First-principles data

amorphous SiO2 with 4.1 OH per nm², loss peak (mostly the antisymmetric C-H stretch of CH3 bonded to O) in the infrared difference spectrum (after less before, reacting groups only, field normal to the surface, 20 cm-1 line width) of the step O-H* + O-Hf(OMe)3* → (O)2Hf(OMe)2* + MeOH (earlier: Hf(OMe)4 monomer binds at O-H and loses OMe as MeOH), 1.5 nm² cell
functional: r2SCAN+rVV10
remark: such values missed their lab check in r2SCAN+rVV10; one small patch, and a learned potential made the glass; the product may have lower forms
wave number (harmonic): 3057 cm-1